Formula; Space group; Case; Functional; Remark; Result; measured
pyrite-type ZnSe2; Pa-3, cubic; -; r²SCAN+rVV10; -; formation energy -0.45 eV/atom; -
Na2ZrO3; C2/m; -; r²SCAN+rVV10; -; "density 4.18 g/cm³; energy above competing phases -173 meV/atom; cohesive energy 5.65 eV/atom"; Na2ZrO3 (C2/c): density 4 g/cm³
monoclinic LiSc(CN2)2; P2/m, monoclinic; -; PBEsol; -; "electronic permittivity 4.90; lowest optical vibration at Γ 143 cm⁻¹; highest vibration at Γ, with the longitudinal shift 2227 cm⁻¹; total width of the hyperbolic ranges 579 cm⁻¹"; -
Mg3In5Al4C4; P-3m1; wavelength: 633, thickness: 10; r²SCAN+rVV10; -; "least plasma energy over polarisations 0.62 eV; reflectance at 633 nm 74 %; plasmonic quality −ε1/ε2 at 633 nm 0.22; lightness L* 91; redness a* -3; yellowness b* 3"; -
tetragonal intermetallic Th2Ag; I4/mcm, tetragonal; -; linear response in r²SCAN; -; electron-phonon coupling λ in r2SCAN 0.86; -
2H-WSeS; -; -; rev-vdW-DF2; -; volume 19.2 Å³/atom; -
hexagonal BiRe3O12 (bismuth rhenium oxide); P6_3/m, hexagonal; -; r²SCAN+rVV10; -; net magnetic moment 0.00 μB/atom; -
orthorhombic RbTaWO6 (rubidium tantalum tungsten oxide); Imma, orthorhombic; -; r²SCAN, of the electrons alone, at long wavelengths; -; "birefringence 0.059; refractive index 2.163"; -
tetragonal KLi2F3 (potassium lithium fluoride); I4/mmm, tetragonal; -; HSE06; -; calculated band gap 9.46 eV; -
orthorhombic Ca(NH2)Br; Imma, orthorhombic; -; r2SCAN; -; volume 17.2 Å³/atom; -
tetragonal RbAlO2 (rubidium aluminum oxide); I-42d, tetragonal; -; r2SCAN; without LO-TO splitting; highest zone-center phonon frequency 889 cm-1; -
monoclinic OsSbS; P2_1/c, monoclinic; -; r2SCAN; -; static dielectric constant 23.8; -